1. pair of neutral Be and Y atoms in vacuum, lowest-lying state found, classical elastic scattering, repulsive part of the interaction, vs. relative kinetic energy: scalar-relativistic LDA (remark: not checked against measurements) cross section for momentum transfer at an energy of 100 eV 2.32 Å², cross section for momentum transfer at an energy of 300 eV 1.21 Å², cross section for momentum transfer at an energy of 1000 eV 0.520 Å², cross section for momentum transfer at an energy of 3000 eV 0.203 Å²
2. pair of neutral Rh and Lu atoms in vacuum, lowest-lying state found, classical elastic scattering, repulsive part of the interaction, vs. relative kinetic energy: scalar-relativistic PBE0 (remark: not checked against measurements) cross section for momentum transfer at an energy of 100 eV 4.64 Å², cross section for momentum transfer at an energy of 300 eV 3.15 Å², cross section for momentum transfer at an energy of 1000 eV 1.89 Å², cross section for momentum transfer at an energy of 3000 eV 1.07 Å²